At the r²SCAN level, amorphous SiSbTeSe (atomic ratio Si:Sb:Te:Se = 25:33:31:11) (remark: a learned potential made the glass) shows a low-frequency dielectric constant of 21.950.
According to r²SCAN, amorphous Ge31As28Se41 (remark: a learned potential made the glass) has a low-frequency dielectric constant of 14.453.